Calculated properties

[PBEsol] Pb2Cd2SSe3 (P3m1): computed smallest direct gap = 1.456 eV
[r2SCAN] Pd2Ge (P4/nmm), +1.2% biaxial strain in the (001) plane: lattice constant a = 3.854 Å, lattice constant c = 6.355 Å, density = 10.05 g/cm³, mean distance to the nearest neighbour = 2.443 Å, shortest distance from Pd to its first shell of neighbours = 2.401 Å, longest distance from Pd to its first shell of neighbours = 3.014 Å [experiment: unstrained Pd2Ge (Fe2P type, P-62m): density 10.69 g/cm³ (X-ray density)]